MACE-MPA-0 (machine-learned potential) predicts that AuLiO2Sc2Te2 (No. 115) has an E_f of -1.92 eV per atom. PET-OMAD-S (machine-learned potential) gives B2HfRe (No. 38) an E_f of -0.60 eV per atom. SevenNet-0 (machine-learned potential) gives TiCu2Zn (F-43m) an E_f of -0.12 eV per atom. r2SCAN predicts that CsH4In (No. 216) has an E_f of -0.12 eV per atom.